First-principles data

At the r2SCAN ΔSCF on r2SCAN+rVV10 geometries level, an F atom (bonded to Ti; accepting an H bond from O; one of 4 alike) of intact adsorbed TiF4 on α-cristobalite SiO2(101) with 4.9 single silanols per nm² (coverage 0.61 per nm²) (remark: its lab check passed, but had no case like this) shows a F 1s binding energy (referenced to the vacuum level of the adsorbate-free surface, calibrated to one measured line) of 690.93 eV.

According to PBEsol ΔSCF on r2SCAN+rVV10 geometries, an F atom (in F4W; bonded to W, and to Al of the surface) of reacted WF6 (split into F4W (on Al and O) and 2 × F (on Al)) on clean (0001) face of Al2O3 in the alpha phase (coverage 0.73 × 10¹⁴ cm⁻²) (remark: its lab check passed, but had no case like this; other products may be lower) has a F 1s binding energy (referenced to the vacuum level of the adsorbate-free surface, calibrated to one measured line) of 691.35 eV.

According to PBEsol ΔSCF on r2SCAN+rVV10 geometries, an F atom (in F3S; bonded to S; F-S 1.63 Å) of reacted SF6 (split into F3S (on O) and 3 × F (on Mo)) on Mo(110)-(2×1) with 0.5 ML of O in threefold hollow sites (coverage 0.89 × 10¹⁴ cm⁻²) (remark: its lab check passed, but had no case like this; other products may be lower) has a F 1s core-electron binding energy (CEBE) from EF on a scale anchored to one measured line of 686.26 eV.

According to HSE06 ΔSCF on r2SCAN+rVV10 geometries, an F atom (bonded to Xe, and to Hf of the surface) of intact adsorbed XeF2 on a-HfO2 (6.7 OH/nm²) (coverage 0.84 × 10¹⁴ cm⁻²) (remark: its lab check passed, but had no case like this; one small patch, and a learned potential made the glass; at best metastable, as a reacted form is lower; less sure, as electrons probably drifted into a level that the hole pulls down) has a F 1s binding energy (referenced to the vacuum level of the adsorbate-free surface, calibrated to one measured line) of 690.26 eV.

At the r2SCAN ΔSCF on r2SCAN+rVV10 geometries level, an F atom (bonded to C, and to Si of the surface) of intact adsorbed CH3F on p(2×2) asymmetric-dimer reconstruction of clean Si(100) (coverage 0.85 × 10¹⁴ cm⁻²) (remark: less sure, as electrons probably drifted into a level that the hole pulls down) shows a F 1s binding energy (referenced to the vacuum level of the adsorbate-free surface, calibrated to one measured line) of 692.50 eV.